DFT results

DFT (r2SCAN) gives In5As4Sb in No. 160 (at 1 GPa) a volumetric strain of -1.764 %.

DFT (r2SCAN) predicts that Ge5SSe3Te in No. 160 (at 1.5 GPa) has a volumetric strain of -4.503 %.

DFT (r2SCAN) gives Ba3V2O8 in R-3m (at 4 GPa) a volumetric strain of -4.467 %.

DFT (r2SCAN) gives magnesium orthosilicate (Mg2SiO4) in No. 122 (at 6 GPa) a volumetric strain of -6.553 %.

hybrid DFT (HSE06) predicts that Mg3BN3 in P63/mmc (at 12 GPa) has a volumetric strain of -8.698 %.

DFT-PBEsol predicts that La2MgZnN in No. 123 (at 1.5 GPa) has a volumetric strain of -1.989 %.

DFT (r2SCAN) gives SnSi3 in No. 115 (at 2 GPa) a volumetric strain of -2.386 %.

r2SCAN+D3(BJ) predicts that MgAcGeBr in R-3m (at 0.5 GPa) has a volumetric strain of -1.771 %.